{"compound": "AuMgCa4", "space_group": "F-43m, #216", "system": "indium substituting for magnesium, 1 in 4", "method": "MACE-MPA-0 (machine-learned potential)", "substitution energy [eV]": -0.9}
{"compound": "In2Cu3", "space_group": "P-3m1, #164", "system": "neutral vacant indium site, 45-atom cell", "method": "r2SCAN meta-GGA", "remark": "doubtful", "electronic DOS in a window of about ±0.4 eV centered on the Fermi energy [states/eV per atom]": 0.243}
{"compound": "Ga5In3TeSe7", "space_group": "P3m1, #156", "system": "mercury substituting for gallium (site 3 of 5), 1 in 15", "method": "HSE06+D3(BJ)", "calculated energy of the lowest unoccupied state relative to the highest occupied state [eV]": 0.000}
{"compound": "NbTa10(001) surface", "space_group": "C2/m, #12", "system": "7.1 Å film", "method": "HSE12s", "remark": "doubtful: it includes the strain energy of another functional's geometry", "γ_surf [J/m^2]": 2.9}
{"compound": "TiVC", "space_group": "I-4m2", "system": "neutral C vacancy (next to 4 Ti and 2 V), 30-atom cell, from the pure elements", "method": "DFT (PBEsol)", "energy of formation [eV]": 2.4}
{"compound": "NiSb2O6(100) surface", "space_group": "P42/mnm, #136", "system": "9.3 Å film", "method": "HSE06 hybrid DFT", "γ_surf [J/m^2]": 1.3}
{"compound": "CoCaC2O6", "space_group": "R-3, #148", "method": "r²SCAN+rVV10", "largest local spin magnetic moment μ_spin [μ_B]": 2.664}
{"compound": "RhHgF6", "space_group": "R-3, #148", "system": "neutral interstitial rhodium, 32-atom cell, from the pure elements", "method": "HSE06 hybrid DFT", "remark": "doubtful: it includes the strain energy of another functional's geometry", "energy of formation [eV]": -1.5}
{"compound": "Al5GaP6", "space_group": "P-4m2, #115", "system": "germanium substituting for aluminum (site 3 of 3), 1 in 20", "method": "r2SCAN meta-GGA", "unit-cell parameter a [Å]": 3.880, "unit-cell parameter c [Å]": 16.34, "average of the 4 shortest interatomic distances from the doping site [Å]": 2.395, "change in cell volume per atom [%]": -0.055}
{"compound": "chalcopyrite InAgS2", "space_group": "I-42d, #122", "method": "TM", "calculated largest energy gap near the Fermi level [eV]": 0.542, "calculated energy of the lowest unoccupied state relative to the highest occupied state [eV]": 0.542, "measured": "band gap = 1.9 eV (chalcopyrite)"}
{"compound": "Al4CuIr3(110) surface", "space_group": "P4/mmm, #123", "system": "4.2 Å film", "method": "HSE06 hybrid DFT", "vacuum work function [eV]": 4.9}
{"compound": "PdTl2Br4", "space_group": "P4/mmm, #123", "system": "neutral thallium-on-palladium antisite, 28-atom cell, from the pure elements", "method": "r²SCAN+rVV10", "energy of formation [eV]": -0.3}